quartz (silicon(IV) oxide) [P3₂21], bromine at the oxygen position, charge +1, atom: O with 2 Si at 1.58 to 1.65 Å, 3.2 Å from the defect by r2SCAN meta-GGA -> ground-state Bader charge of O -1.60 e, change in O Bader charge relative to the perfect crystal 0.02 e
clean (001) face of HfO₂ in the monoclinic phase, O atom (bonded to H and C, and to Hf of the surface; donating an H bond to O) of intact adsorbed acetic acid, adsorbed at a surface density of 0.95 × 10¹⁴ per cm² by r2SCAN on r2SCAN+rVV10 geometries (remark: the surface is metastable, as it has a lower form; at best metastable, as a reacted form is lower; a bond of the surface opens) -> ground-state Bader charge of O -1.22 e, Bader charge on O in the core-hole state, including the charge of the hole -0.94 e, core-hole-induced increase in the adsorbate's Bader electron count (overestimates CT) 0.28
amorphous Al2O3 with 7.2 OH per nm², surface O atom (bonded to 3 Al, and to Ti of the adsorbate; 2.2 Å below the adsorbate-free surface's top heavy atom) beside intact adsorbed Ti(OMe)4, coverage 0.90 per nm² by r2SCAN on r2SCAN+rVV10 geometries (remark: one small patch, and a learned potential made the glass; the surface is metastable, as it has a lower form) -> ground-state Bader charge of O -1.64 e, Bader charge on O in the core-hole state, including the charge of the hole -0.95 e